Calculations on IrRu4Ni3 (P2/m, monoclinic) with PBEsol yield a volume of 13 Å³ per atom.

With HSE12s, we obtain for L21 NbNi2Sn(110) surface (film 13.0 angstroms in thickness) (remark: doubtful: it includes the strain energy of another functional's geometry) a surface energy of 1.9 J/m².

Calculations on a (001) film of TiTa2Ge6 (about 14 Å thick ({0001} on the underlying hexagonal axes), with Nb for the outermost Ta) with PBEsol yield a work function of 4.2 eV.

Calculations on the (100) surface of NdRuAsO (P4/nmm) (4.0 Å film) with PBEsol+DMFT yield a largest lasting moment of a d shell in the paramagnet of 0.218 μB and a largest instantaneous moment of a d shell of 1.517 μB.

Calculations on neutral antisite Ga on the La sublattice in La3CoGa3Ge2 (P31m, trigonal) (cell size N_atoms = 27) with PBEsol yield a density of states within about 0.4 eV of the Fermi level of 0.506 states/eV per atom, a net spin moment of the cell of 0.000 μB and a largest spin moment on one atom of 0.000 μB.

Calculations on a S-for-P substitution (next to 1 Al and 3 Ga) in Ga2Al3N3P2 (R3m, rhombohedral) (1 of 8 replaced) with PBEsol yield a substitution energy of -0.7 eV.

Calculations on CsLi2BiBr6 (R-3, rhombohedral) with HSE06 yield a mean electron mass of 0.79 electron masses.

Calculations on SrIn2SnO6(11-20) surface (R-3, rhombohedral) (film 5.5 angstroms in thickness) with HSE06 yield a calculated smallest direct gap of 3.346 eV.

Calculations on an Ir-for-Co substitution in MgCoGe (P4/nmm, tetragonal) (1 of 8 replaced) with MACE-MPA-0 (machine-learned potential) yield a substitution energy of -0.5 eV.

Calculations on a neutral N interstitial in SrMgAlSn2 (I-4m2) (45-atom cell, from the pure elements) with vdW-DF-C09 (remark: doubtful: it includes the strain energy of another functional's geometry) yield a defect formation energy of -0.6 eV.

Calculations on neutral antisite Ge on the Se sublattice (site 1 of 3) in SnGe6Se3Te4 (Cm, monoclinic) (cell size N_atoms = 56) with r2SCAN yield a mean outward shift of the defect site's first shell of neighbours of -0.143 Å and a largest shift of a host atom of 0.247 Å.

Calculations on InGa2Te3 (C2/m, monoclinic) with r2SCAN+D3(BJ) yield a mean electron mass of 0.26 electron masses.

With PBEsol, we obtain for NbNi3(0001) surface (R-3m, rhombohedral) (film 19.2 angstroms in thickness) a surface energy of 2.4 J/m².

With HISS, we obtain for YAgOSe(11-20) surface (R-3m, rhombohedral) (film 3.9 angstroms in thickness) a calculated smallest direct gap of 2.736 eV.

With MS-PBEl, we obtain for a (101) slab of Au2In (thickness: approx. 9 Å) a work function of 4.5 eV.

Calculations on Se substituting for Ti in tetragonal PbTiO3 (P4mm) (1 in 8) with HSE06 (remark: doubtful: it includes the strain energy of another functional's geometry) yield a substitution energy of 8.4 eV.

Calculations on neutral antisite Hg on the Zn sublattice in Cd2HgZnS4 (Pmm2, orthorhombic) (cell size N_atoms = 32) with HISS+SOC yield a calculated widest gap near the Fermi level of 2.064 eV and a calculated gap between filled and empty levels of 2.064 eV.

Calculations on B substituting for N in theta-TaN (P-6m2) (1 in 18) with HSE06 yield a density of states within about 0.4 eV of the Fermi level of 0.234 states/eV per atom.

Calculations on Be2HgZnS4 (Cm) with MACE-MPA-0 (machine-learned potential) yield an energy of formation of -0.7 eV per atom.

With PBEsol+DMFT, we obtain for HfNb3V2N6 (P3m1, trigonal) a largest lasting moment of a d shell in the paramagnet of 0.175 μB and a largest instantaneous moment of a d shell of 1.716 μB.

With r2SCAN, we obtain for Mg4Zr5(100) surface (I4/mmm, tetragonal) (film 14.1 angstroms in thickness) a density of states within about 0.2 eV of the Fermi level of 1.087 states/eV per atom.

With OFR2, we obtain for a neutral vacant Ga site (site 1 of 2) in GaAl2As3 (Pm, monoclinic) (24-atom supercell, elemental reference states) (remark: doubtful: it includes the strain energy of another functional's geometry) a defect formation energy of 3.7 eV.

Calculations on the (0001) surface of Sc3Zr (P63/mmc) (7.6 Å film) with r2SCAN yield a work function of 3.8 eV.

Calculations on CsZnAs(11-20) surface (P-6m2, hexagonal) (film 4.2 angstroms in thickness) with vdW-DF3-opt1 yield a calculated smallest direct gap of 1.078 eV.